Computed values

r²SCAN predicts that tetragonal FeRh3Ga2 (P4/mmm, no. 123) has a 3d orbital population per Fe atom (occupied states) of 6.4, a normalized first moment of the occupied Fe 3d projected density of states about E_F of -4.04 eV, a 4d orbital population per Rh atom (occupied states) of 8.4, a normalized first moment of the occupied Rh 4d projected density of states about E_F of -3.22 eV, a 4s orbital population per Ga atom (occupied states) of 1.0 and a normalized first moment of the occupied Ga 4s projected density of states about E_F of -8.18 eV.
r²SCAN predicts that monoclinic ordered PdGe0.75Si0.25 (Pm, no. 6) has a 4d orbital population per Pd atom (occupied states) of 9.2, a normalized first moment of the occupied Pd 4d projected density of states about E_F of -4.18 eV, a 4s orbital population per Ge atom (occupied states) of 1.5, a normalized first moment of the occupied Ge 4s projected density of states about E_F of -8.99 eV, a 4p orbital population per Ge atom (occupied states) of 2.6 and a normalized first moment of the occupied Ge 4p projected density of states about E_F of -4.03 eV.
r²SCAN gives Na3Sc3PuS8 (R-3m) a 3d orbital population per Sc atom (occupied states) of 1.6, a 6d orbital population per Pu atom (occupied states) of 2.5, a 5f orbital population per Pu atom (occupied states) of 5.1, a centroid of the occupied Pu 5f PDOS (E_VBM = 0) of -1.21 eV, a 3p orbital population per S atom (occupied states) of 4.8 and a centroid of the occupied S 3p PDOS (E_VBM = 0) of -2.20 eV.
r²SCAN+rVV10 gives orthorhombic ScInO2Cl2 (Pmm2, no. 25) a 2p orbital population per O atom (occupied states) of 5.0, a centroid of the occupied O 2p PDOS (E_VBM = 0) of -1.96 eV, a 3p orbital population per Cl atom (occupied states) of 5.4 and a centroid of the occupied Cl 3p PDOS (E_VBM = 0) of -1.48 eV.
r²SCAN+rVV10 predicts that Na3PaNp2Se6 (C2/m) has a 6d orbital population per Pa atom (occupied states) of 2.4, a 5f orbital population per Pa atom (occupied states) of 1.9, a normalized first moment of the occupied Pa 5f projected density of states about E_F of -1.25 eV, a 6d orbital population per Np atom (occupied states) of 2.0, a 5f orbital population per Np atom (occupied states) of 4.2 and a normalized first moment of the occupied Np 5f projected density of states about E_F of -1.46 eV.
r²SCAN predicts that CaPtCd2 (Pnma) has a 5d orbital population per Pt atom (occupied states) of 9.5, a normalized first moment of the occupied Pt 5d projected density of states about E_F of -3.04 eV, a 4d orbital population per Cd atom (occupied states) of 10 and a normalized first moment of the occupied Cd 4d projected density of states about E_F of -9.07 eV.
r²SCAN+U gives ZnFeSiO4 (Cmcm) a 2p orbital population per O atom (occupied states) of 5.2 and a centroid of the occupied O 2p PDOS (E_VBM = 0) of -4.70 eV.
r²SCAN predicts that tetragonal K4RuO4 (I4/m, no. 87) has a 3p orbital population per K atom (occupied states) of 5.9, a centroid of the occupied K 3p PDOS (E_VBM = 0) of -13.41 eV, a 4d orbital population per Ru atom (occupied states) of 6.0, a centroid of the occupied Ru 4d PDOS (E_VBM = 0) of -3.14 eV, a 2p orbital population per O atom (occupied states) of 5.0 and a centroid of the occupied O 2p PDOS (E_VBM = 0) of -2.51 eV.
r²SCAN gives Sc3Mg2Cu2 (Cmmm) a 3d orbital population per Sc atom (occupied states) of 2.0, a normalized first moment of the occupied Sc 3d projected density of states about E_F of -1.35 eV, a 3d orbital population per Cu atom (occupied states) of 9.7 and a normalized first moment of the occupied Cu 3d projected density of states about E_F of -3.50 eV.
r²SCAN gives orthorhombic Rh6Ga5Si (Immm, no. 71) a 4d orbital population per Rh atom (occupied states) of 8.4, a normalized first moment of the occupied Rh 4d projected density of states about E_F of -3.21 eV, a 4s orbital population per Ga atom (occupied states) of 1.0, a normalized first moment of the occupied Ga 4s projected density of states about E_F of -8.22 eV, a 4p orbital population per Ga atom (occupied states) of 2.1 and a normalized first moment of the occupied Ga 4p projected density of states about E_F of -4.91 eV.
r²SCAN+rVV10 predicts that CeS3 (Cmcm) has a 5d orbital population per Ce atom (occupied states) of 2.2, a 4f orbital population per Ce atom (occupied states) of 1.0, a centroid of the occupied Ce 4f PDOS (E_VBM = 0) of -1.19 eV, a 3p orbital population per S atom (occupied states) of 4.3 and a centroid of the occupied S 3p PDOS (E_VBM = 0) of -2.63 eV.
r²SCAN gives orthorhombic La2Mg4NiAu (Amm2, no. 38) a 5d orbital population per La atom (occupied states) of 2.8, a normalized first moment of the occupied La 5d projected density of states about E_F of -1.71 eV, a 4f orbital population per La atom (occupied states) of 0.2, a normalized first moment of the occupied La 4f projected density of states about E_F of -1.27 eV, a 3d orbital population per Ni atom (occupied states) of 9.0 and a normalized first moment of the occupied Ni 3d projected density of states about E_F of -1.63 eV.
r²SCAN+rVV10 predicts that trigonal Cs3AgPb2Br9 (P-3m1, no. 164) has a 5p orbital population per Cs atom (occupied states) of 6.0, a normalized first moment of the occupied Cs 5p projected density of states about E_F of -7.79 eV, a 4d orbital population per Ag atom (occupied states) of 9.7, a normalized first moment of the occupied Ag 4d projected density of states about E_F of -3.27 eV, a 6s orbital population per Pb atom (occupied states) of 1.9 and a normalized first moment of the occupied Pb 6s projected density of states about E_F of -7.09 eV.
r²SCAN gives rhombohedral Na3PO3Se (R3c, no. 161) a 3p orbital population per P atom (occupied states) of 1.5, a centroid of the occupied P 3p PDOS (E_VBM = 0) of -5.60 eV, a 2p orbital population per O atom (occupied states) of 5.1, a centroid of the occupied O 2p PDOS (E_VBM = 0) of -3.06 eV, a 4p orbital population per Se atom (occupied states) of 4.9 and a centroid of the occupied Se 4p PDOS (E_VBM = 0) of -0.70 eV.
r²SCAN gives orthorhombic Cs2LiLa(BO3)2 (Pbcm, no. 57) a 2p orbital population per B atom (occupied states) of 1.1, a centroid of the occupied B 2p PDOS (E_VBM = 0) of -3.70 eV, a 2p orbital population per O atom (occupied states) of 5.0 and a centroid of the occupied O 2p PDOS (E_VBM = 0) of -2.13 eV.
r²SCAN+rVV10 gives K2ZrS4 (Pbca) a 3p orbital population per K atom (occupied states) of 6.0, a centroid of the occupied K 3p PDOS (E_VBM = 0) of -13.15 eV, a 4d orbital population per Zr atom (occupied states) of 2.6, a 3p orbital population per S atom (occupied states) of 4.7 and a centroid of the occupied S 3p PDOS (E_VBM = 0) of -2.22 eV.
r²SCAN+U predicts that rhombohedral CoRh2TiO6 (R3, no. 146) has a 3d orbital population per Co atom (occupied states) of 7.2, a centroid of the occupied Co 3d PDOS (E_VBM = 0) of -3.13 eV, a 4d orbital population per Rh atom (occupied states) of 7.3, a centroid of the occupied Rh 4d PDOS (E_VBM = 0) of -2.49 eV, a 3d orbital population per Ti atom (occupied states) of 1.9 and a centroid of the occupied Ti 3d PDOS (E_VBM = 0) of -4.55 eV.
r²SCAN predicts that tetragonal Ti5Ir4Ga (P4/mmm, no. 123) has a 4p orbital population per Ga atom (occupied states) of 2.5 and a normalized first moment of the occupied Ga 4p projected density of states about E_F of -3.53 eV.
r²SCAN gives trigonal Cs3PmSb2O6 (P-3m1, no. 164) a 5p orbital population per Sb atom (occupied states) of 1.8, a centroid of the occupied Sb 5p PDOS (E_VBM = 0) of -2.97 eV, a 2p orbital population per O atom (occupied states) of 5.1 and a centroid of the occupied O 2p PDOS (E_VBM = 0) of -1.98 eV.
r²SCAN predicts that A15 Zr3Hg has a 4d orbital population per Zr atom (occupied states) of 3.2, a normalized first moment of the occupied Zr 4d projected density of states about E_F of -1.23 eV, a 5d orbital population per Hg atom (occupied states) of 9.8 and a normalized first moment of the occupied Hg 5d projected density of states about E_F of -7.65 eV.
r²SCAN gives orthorhombic Ni14CuZn (Amm2, no. 38) a 3d orbital population per Ni atom (occupied states) of 8.8, a normalized first moment of the occupied Ni 3d projected density of states about E_F of -2.23 eV, a 3d orbital population per Cu atom (occupied states) of 9.8, a normalized first moment of the occupied Cu 3d projected density of states about E_F of -3.13 eV, a 3d orbital population per Zn atom (occupied states) of 10 and a normalized first moment of the occupied Zn 3d projected density of states about E_F of -7.51 eV.
r²SCAN gives monoclinic AgRuO4F (C2/m, no. 12) a 2p orbital population per F atom (occupied states) of 5.7 and a centroid of the occupied F 2p PDOS (E_VBM = 0) of -2.65 eV.
r²SCAN+U gives CrHfTaO6 (P42nm) a 3d orbital population per Cr atom (occupied states) of 4.0, a centroid of the occupied Cr 3d PDOS (E_VBM = 0) of -2.06 eV, a 5d orbital population per Hf atom (occupied states) of 1.6, a centroid of the occupied Hf 5d PDOS (E_VBM = 0) of -4.07 eV, a 5d orbital population per Ta atom (occupied states) of 2.3 and a centroid of the occupied Ta 5d PDOS (E_VBM = 0) of -4.51 eV.
r²SCAN+rVV10 gives BaAu2Bi2 (P21/m) a 5p orbital population per Ba atom (occupied states) of 6.0, a normalized first moment of the occupied Ba 5p projected density of states about E_F of -14.11 eV, a 5d orbital population per Au atom (occupied states) of 9.7, a normalized first moment of the occupied Au 5d projected density of states about E_F of -4.72 eV, a 6s orbital population per Bi atom (occupied states) of 1.9 and a normalized first moment of the occupied Bi 6s projected density of states about E_F of -11.13 eV.
r²SCAN predicts that orthorhombic YAg4Si2 (Cmmm, no. 65) has a 4d orbital population per Y atom (occupied states) of 2.2, a normalized first moment of the occupied Y 4d projected density of states about E_F of -2.70 eV, a 4d orbital population per Ag atom (occupied states) of 9.8, a normalized first moment of the occupied Ag 4d projected density of states about E_F of -5.27 eV, a 3p orbital population per Si atom (occupied states) of 3.2 and a normalized first moment of the occupied Si 3p projected density of states about E_F of -3.64 eV.
r²SCAN+rVV10 predicts that monoclinic BiAsN (Cm, no. 8) has a 4p orbital population per As atom (occupied states) of 3.2, a centroid of the occupied As 4p PDOS (E_VBM = 0) of -2.83 eV, a 2p orbital population per N atom (occupied states) of 3.0 and a centroid of the occupied N 2p PDOS (E_VBM = 0) of -8.28 eV.
r²SCAN gives hexagonal MgNb3Se6 (P6322, no. 182) a 4d orbital population per Nb atom (occupied states) of 4.2, a normalized first moment of the occupied Nb 4d projected density of states about E_F of -2.59 eV, a 4p orbital population per Se atom (occupied states) of 4.5 and a normalized first moment of the occupied Se 4p projected density of states about E_F of -3.39 eV.
r²SCAN gives Y2CoAl3 (R-3m) a 4d orbital population per Y atom (occupied states) of 2.2, a normalized first moment of the occupied Y 4d projected density of states about E_F of -1.91 eV, a 3d orbital population per Co atom (occupied states) of 7.8, a normalized first moment of the occupied Co 3d projected density of states about E_F of -1.88 eV, a 3p orbital population per Al atom (occupied states) of 2.4 and a normalized first moment of the occupied Al 3p projected density of states about E_F of -2.81 eV.
r²SCAN predicts that tetragonal GdCoOsSi2 (I-4m2, no. 119) has a 5d orbital population per Gd atom (occupied states) of 2.2, a normalized first moment of the occupied Gd 5d projected density of states about E_F of -2.97 eV, a 4f orbital population per Gd atom (occupied states) of 7.1, a normalized first moment of the occupied Gd 4f projected density of states about E_F of -4.95 eV, a 3d orbital population per Co atom (occupied states) of 8.0 and a normalized first moment of the occupied Co 3d projected density of states about E_F of -1.70 eV.
r²SCAN gives SrPt4Si4 (I422) a 5d orbital population per Pt atom (occupied states) of 9.0, a normalized first moment of the occupied Pt 5d projected density of states about E_F of -4.83 eV, a 3p orbital population per Si atom (occupied states) of 2.9 and a normalized first moment of the occupied Si 3p projected density of states about E_F of -5.11 eV.
r²SCAN gives orthorhombic Sc11Rh4In9 (Cmmm, no. 65) a 5p orbital population per In atom (occupied states) of 2.5 and a normalized first moment of the occupied In 5p projected density of states about E_F of -2.49 eV.
r²SCAN predicts that orthorhombic Ti2TaPt (Ama2, no. 40) has a 3d orbital population per Ti atom (occupied states) of 2.9, a normalized first moment of the occupied Ti 3d projected density of states about E_F of -1.45 eV, a 5d orbital population per Ta atom (occupied states) of 4.1, a normalized first moment of the occupied Ta 5d projected density of states about E_F of -2.05 eV, a 5d orbital population per Pt atom (occupied states) of 8.8 and a normalized first moment of the occupied Pt 5d projected density of states about E_F of -4.30 eV.